Simulation summary

Hf on Al's site next to a vacancy of N in wurtzite AlN (P63mc) (net spin 1 μB at charge +3 and 0 μB at charge +2) was studied in HISS + one-dimensional multiphonon theory with HSE06 coupling (remark: the pair isn't bound at some charges; the repulsion is overstated; such values missed their lab check badly, and real capture can be far faster), where its direct multiphonon capture cross-section at 300 K (hole capture at charge +2) equals 8e-21 cm².
Within RPBE//rev-vdW-DF2, the reaction 6 W(s) + (CH3)3CNH2(g) → W2N(s) + 4 WC(s) + 11/2 H2(g) (remark: not checked against measurements) is found to have an electronic reaction energy of 1.54 eV, a reaction free energy with each gas at 1 bar (200 °C) of -1.97 eV, a reaction free energy with each gas at 1 bar (300 °C) of -2.44 eV and a reaction free energy with each gas at 1 bar (400 °C) of -2.92 eV.
Within r²SCAN molecular dynamics, the recoil ejection of Ni from the surface of bare Ni(111) slab (Ni PKA (outermost, 9 Ni–Ni bonds to the surface), E_PKA = 6.479 eV at 0° to the outward normal, 0.62 nm² cell, 0 K, 1 trajectory) is found to have a magnetic moment within the Ni's atomic spheres (at 119.49 fs) of 1.59 μB and a magnetic moment within the Ni's atomic spheres (at 159.71 fs) of 1.59 μB.
A Pb atom occupying a Mg lattice site in MgZnSe₂ (magnesium zinc selenide) (P4̄m2, No. 115) (ordered alloy) was studied in hybrid DFT (HSE06), where its emission width at 300 K (electron capture at charge +1) equals 0.33 eV.
Within HSE06 on r²SCAN geometries, an In atom (bonded to 6 O; 3.38 Å from the defect) at an O vacancy holding one H (charge +1; as H on metal; the missing O was bonded to 2 In and 2 Zn; nearest metals In at 1.8 Å, In at 2.1 Å, Zn at 2.4 Å, Zn at 2.7 Å and Zn at 2.9 Å) in amorphous phase of In-Ga-Zn-O with 5:1:6 cation stoichiometry (remark: such values missed their lab check, which had only other elements; a learned potential made the glass; includes a lasting rearrangement of the glass; the sign means little, as η is near 1) is found to have a quadrupole coupling C_Q of ¹¹⁵In of -117 MHz.
Within r²SCAN+rVV10//rev-vdW-DF2, H₂(ads) → 2 H(ads) on Si-terminated Mo₃Si(110), Cl precoverage 8.9 nm⁻² (surface cell area 1.35 nm²) (remark: the same calculation in rev-vdW-DF2 missed its lab check on clean surfaces' barriers; the saddle has no imaginary mode on a rigid slab; the saddle is mainly another motion than the bond's breaking; it binds differently on the clean surface) is found to have an energy of the transition state less that on the clean surface, both relative to the gas of 0.60 eV.
Within r²SCAN+rVV10, the etch step *GaBr2 + HBr(g) → *GaBr2-Br + H (on 1 As), where Br is shared with In (HBr splitting its H-Br bond; once the site has reacted with 2 HBr) on clean In₀.₅Ga₀.₅As(110) (1.46 nm² surface cell) (remark: the alloy is an ordered stand-in) is found to have a change in the cell's outward dipole (with the products adsorbed, from the surface before the step) of 0.02 e Å.
Within DD-RSH-CAM, a Mo atom occupying a Zn lattice site in MgZnO₂ (magnesium zinc oxide) (Pmc2₁, No. 26) (ordered alloy) (remark: this charge state isn't settled) is found to have a distance from the Mo atom to its nearest neighbour, O (charge +4) of 1.77 Å, a displacement of the Mo atom from the lattice site (charge +4) of 0.22 Å, a distance from the Mo atom to its nearest neighbour, O (charge +3) of 1.77 Å, a displacement of the Mo atom from the lattice site (charge +3) of 0.26 Å, a distance from the Mo atom to its nearest neighbour, O (charge +2) of 1.90 Å and a displacement of the Mo atom from the lattice site (charge +2) of 0.29 Å.
one S atom on suspended monolayer hexagonal BN with a tetravacancy of one B and its three bonded neighbours (saddle-point configuration for penetration) was studied in r²SCAN+rVV10 (remark: bonds of the sheet break open), where its harmonic wavenumber of the guest with the sheet held still (highest mode) equals 572 cm-1 and its harmonic wavenumber of the guest with the sheet held still (2nd highest mode) equals 472 cm-1.
Within DFT (r2SCAN), interstitially incorporated Ti in amorphous Al₂O₃ (charge 0 e, most stable site in each amorphous cell, cell-averaged) (remark: a learned potential made the glass; charge or spin leaves the guest in some cells) is found to have a Bader charge of Ti of 1.46 e and a net spin moment of 2 μB.
antipolar orthorhombic (Pbca) Hf₀.₂₅Zr₀.₇₅O₂ doped with 3.12 cat.% Ca, charge-compensated by oxygen vacancies on 1.56% of the O sites (relaxed lattice parameters and positions (zero stress), one Zr₂₄Hf₇CaO₆₃ SQS, no configurational averaging) was studied in DFT (LDA) (remark: not checked against measurements), where its energy relative to the polar Pca21 phase equals -12.5 meV per formula unit.
Within rev-vdW-DF2, atomic I on acac-precovered Ru(0001) (2.5 acac/nm²) (1.59 nm² cell, acac: acetylacetonate) is found to have a net Bader charge on the adsorbate of -0.22 e, a work function change on adsorption of -0.09 eV and a highest harmonic wavenumber of the adsorbate of 123 cm-1.